{"compound": "AcN", "space_group": "P63mc", "method": "Boltzmann equation in r2SCAN+rVV10", "coherence fraction κC/(κP + κC) at room temperature from r2SCAN BTE calculations [%]": 0.26, "κph anisotropy ratio (max/min, 300 K, r2SCAN-BTE)": 1.34, "smallest principal value of the lattice thermal conductivity tensor at room temperature from the Boltzmann transport equation with r²SCAN [W/(m·K)]": 19.92, "mean fractional phonon linewidth at room temperature from r²SCAN Boltzmann transport calculations [%]": 0.89, "orientation-averaged phonon thermal conductivity at room temperature from r²SCAN Boltzmann transport calculations [W/(m·K)]": 22.18}
{"compound": "wurtz-kesterite Li2ZnSnS4", "method": "Boltzmann equation in r2SCAN", "coherence fraction κC/(κP + κC) at room temperature from r2SCAN BTE calculations [%]": 1.62, "κph anisotropy ratio (max/min, 300 K, r2SCAN-BTE)": 1.28, "smallest principal value of the lattice thermal conductivity tensor at room temperature from the Boltzmann transport equation with r²SCAN [W/(m·K)]": 6.91, "mode-averaged phonon linewidth normalized by frequency at room temperature with the r2SCAN meta-GGA [%]": 1.2, "orientation-averaged phonon thermal conductivity at room temperature from r²SCAN Boltzmann transport calculations [W/(m·K)]": 7.81}
{"compound": "rhombohedral CdZnTeS", "space_group": "R3m, No. 160", "method": "Boltzmann equation in r2SCAN+rVV10", "coherence fraction κC/(κP + κC) at room temperature from r2SCAN BTE calculations [%]": 0.54, "κph anisotropy ratio (max/min, 300 K, r2SCAN-BTE)": 1.41, "smallest principal value of the lattice thermal conductivity tensor at room temperature from the Boltzmann transport equation with r²SCAN [W/(m·K)]": 8.01, "mean fractional phonon linewidth at room temperature from r²SCAN Boltzmann transport calculations [%]": 1.06, "direction-averaged lattice thermal conductivity κL at room temperature from dispersion-corrected r2SCAN [W/(m·K)]": 10.18}
{"compound": "orthorhombic RbCu2VS4", "space_group": "Ama2, No. 40", "method": "Boltzmann equation in r2SCAN", "coherence fraction κC/(κP + κC) at room temperature from r2SCAN BTE calculations [%]": 12.00, "κph anisotropy ratio (max/min, 300 K, r2SCAN-BTE)": 3.74, "smallest principal value of the lattice thermal conductivity tensor at room temperature from the Boltzmann transport equation with r²SCAN [W/(m·K)]": 0.35, "mean fractional phonon linewidth at room temperature from r²SCAN Boltzmann transport calculations [%]": 3.40, "average lattice thermal conductivity at room temperature (r2SCAN) [W/(m·K)]": 0.80}
{"compound": "orthorhombic ZnGeAsP", "space_group": "I2_12_12_1, No. 24", "method": "Boltzmann equation in r2SCAN", "coherence fraction κC/(κP + κC) at room temperature from r2SCAN BTE calculations [%]": 0.43, "κph anisotropy ratio (max/min, 300 K, r2SCAN-BTE)": 1.05, "smallest principal value of the lattice thermal conductivity tensor at room temperature from the Boltzmann transport equation with r²SCAN [W/(m·K)]": 22.28, "mean fractional phonon linewidth at room temperature from r²SCAN Boltzmann transport calculations [%]": 0.74, "orientation-averaged phonon thermal conductivity at room temperature from r²SCAN Boltzmann transport calculations [W/(m·K)]": 22.66}
{"compound": "K2ThS3", "space_group": "C2/m", "method": "Boltzmann equation in r2SCAN", "coherence fraction κC/(κP + κC) at room temperature from r2SCAN BTE calculations [%]": 8.00, "κph anisotropy ratio (max/min, 300 K, r2SCAN-BTE)": 1.79, "smallest principal value of the lattice thermal conductivity tensor at room temperature from the Boltzmann transport equation with r²SCAN [W/(m·K)]": 1.31, "mean fractional phonon linewidth at room temperature from r²SCAN Boltzmann transport calculations [%]": 2.20, "average lattice thermal conductivity at room temperature (r2SCAN) [W/(m·K)]": 1.8}
{"compound": "trigonal YSc2N3", "space_group": "P-3m1, No. 164", "method": "Boltzmann equation in r2SCAN", "coherence fraction κC/(κP + κC) at room temperature from r2SCAN BTE calculations [%]": 2.65, "κph anisotropy ratio (max/min, 300 K, r2SCAN-BTE)": 1.10, "smallest principal value of the lattice thermal conductivity tensor at room temperature from the Boltzmann transport equation with r²SCAN [W/(m·K)]": 14.85, "mean fractional phonon linewidth at room temperature from r²SCAN Boltzmann transport calculations [%]": 1.70, "orientation-averaged phonon thermal conductivity at room temperature from r²SCAN Boltzmann transport calculations [W/(m·K)]": 15.87, "direction-averaged κL (r2SCAN, 300 K, 20 nm grains) [W/(m·K)]": 6.83}
{"compound": "ScGa(BO3)2", "space_group": "R-3", "method": "Boltzmann equation in r2SCAN", "coherence fraction κC/(κP + κC) at room temperature from r2SCAN BTE calculations [%]": 2.40, "κph anisotropy ratio (max/min, 300 K, r2SCAN-BTE)": 1.19, "lattice thermal conductivity along the least conductive direction at room temperature (r2SCAN) [W/(m·K)]": 12.8, "mean fractional phonon linewidth at room temperature from r²SCAN Boltzmann transport calculations [%]": 1.14, "orientation-averaged phonon thermal conductivity at room temperature from r²SCAN Boltzmann transport calculations [W/(m·K)]": 14.39}
{"compound": "monoclinic Cu2CdSiSe3S", "space_group": "Cm, No. 8", "method": "Boltzmann equation in r2SCAN", "coherence fraction κC/(κP + κC) at room temperature from r2SCAN BTE calculations [%]": 3.19, "κph anisotropy ratio (max/min, 300 K, r2SCAN-BTE)": 1.19, "smallest principal value of the lattice thermal conductivity tensor at room temperature from the Boltzmann transport equation with r²SCAN [W/(m·K)]": 2.91, "mean fractional phonon linewidth at room temperature from r²SCAN Boltzmann transport calculations [%]": 3.46, "average lattice thermal conductivity at room temperature (r2SCAN) [W/(m·K)]": 3.24}
{"compound": "monoclinic SrSc2F8", "space_group": "C2/m, No. 12", "method": "Boltzmann equation in r2SCAN", "coherence fraction κC/(κP + κC) at room temperature from r2SCAN BTE calculations [%]": 24.00, "κph anisotropy ratio (max/min, 300 K, r2SCAN-BTE)": 1.45, "smallest principal value of the lattice thermal conductivity tensor at room temperature from the Boltzmann transport equation with r²SCAN [W/(m·K)]": 2.69, "mean fractional phonon linewidth at room temperature from r²SCAN Boltzmann transport calculations [%]": 4.20, "average lattice thermal conductivity at room temperature (r2SCAN) [W/(m·K)]": 3.11}
{"compound": "tetragonal Cd5TeS4", "space_group": "I-4m2, No. 119", "method": "Boltzmann equation in r2SCAN+rVV10", "coherence fraction κC/(κP + κC) at room temperature from r2SCAN BTE calculations [%]": 3.10, "κph anisotropy ratio (max/min, 300 K, r2SCAN-BTE)": 1.62, "smallest principal value of the lattice thermal conductivity tensor at room temperature from the Boltzmann transport equation with r²SCAN [W/(m·K)]": 2.46, "mean fractional phonon linewidth at room temperature from r²SCAN Boltzmann transport calculations [%]": 1.53, "orientation-averaged phonon thermal conductivity at room temperature from r²SCAN Boltzmann transport calculations [W/(m·K)]": 3.48}
{"compound": "orthorhombic calcium hafnate", "space_group": "Pnma, No. 62", "method": "Boltzmann equation in r2SCAN", "coherence fraction κC/(κP + κC) at room temperature from r2SCAN BTE calculations [%]": 10.14, "maximum-to-minimum directional phonon thermal conductivity ratio at room temperature from the r²SCAN functional": 1.17, "lattice thermal conductivity along the least conductive direction at room temperature (r2SCAN) [W/(m·K)]": 4.47, "mode-averaged phonon linewidth normalized by frequency at room temperature with the r2SCAN meta-GGA [%]": 2.3, "orientation-averaged phonon thermal conductivity at room temperature from r²SCAN Boltzmann transport calculations [W/(m·K)]": 4.91}
{"compound": "monoclinic Ca3Ge2P4", "space_group": "P2_1/c, No. 14", "method": "Boltzmann equation in r2SCAN", "coherence fraction κC/(κP + κC) at room temperature from r2SCAN BTE calculations [%]": 6.97, "maximum-to-minimum directional phonon thermal conductivity ratio at room temperature from the r²SCAN functional": 1.39, "lattice thermal conductivity along the least conductive direction at room temperature (r2SCAN) [W/(m·K)]": 3.99, "mode-averaged phonon linewidth normalized by frequency at room temperature with the r2SCAN meta-GGA [%]": 1.1, "orientation-averaged phonon thermal conductivity at room temperature from r²SCAN Boltzmann transport calculations [W/(m·K)]": 4.60}
{"compound": "chalcopyrite BeGeAs2", "method": "Boltzmann equation in r2SCAN+rVV10", "coherence fraction κC/(κP + κC) at room temperature from r2SCAN BTE calculations [%]": 0.29, "κph anisotropy ratio (max/min, 300 K, r2SCAN-BTE)": 1.04, "smallest principal value of the lattice thermal conductivity tensor at room temperature from the Boltzmann transport equation with r²SCAN [W/(m·K)]": 45.80, "mean fractional phonon linewidth at room temperature from r²SCAN Boltzmann transport calculations [%]": 0.25, "orientation-averaged phonon thermal conductivity at room temperature from r²SCAN Boltzmann transport calculations [W/(m·K)]": 47.05, "direction-averaged lattice thermal conductivity κL for 20 nm grains at room temperature from dispersion-corrected r2SCAN [W/(m·K)]": 5.763}
{"compound": "triclinic calcium metagermanate", "space_group": "P-1, No. 2", "method": "Boltzmann equation in r2SCAN", "coherence fraction κC/(κP + κC) at room temperature from r2SCAN BTE calculations [%]": 23.04, "maximum-to-minimum directional phonon thermal conductivity ratio at room temperature from the r²SCAN functional": 1.35, "lattice thermal conductivity along the least conductive direction at room temperature (r2SCAN) [W/(m·K)]": 1.84, "mode-averaged phonon linewidth normalized by frequency at room temperature with the r2SCAN meta-GGA [%]": 2.8, "orientation-averaged phonon thermal conductivity at room temperature from r²SCAN Boltzmann transport calculations [W/(m·K)]": 2.17}
{"compound": "Ba2ZnN2", "space_group": "I4/mmm", "method": "Boltzmann equation in r2SCAN", "coherence fraction κC/(κP + κC) at room temperature from r2SCAN BTE calculations [%]": 6.48, "κph anisotropy ratio (max/min, 300 K, r2SCAN-BTE)": 1.23, "smallest principal value of the lattice thermal conductivity tensor at room temperature from the Boltzmann transport equation with r²SCAN [W/(m·K)]": 2.65, "mode-averaged phonon linewidth normalized by frequency at room temperature with the r2SCAN meta-GGA [%]": 4.3, "average lattice thermal conductivity at room temperature (r2SCAN) [W/(m·K)]": 2.86}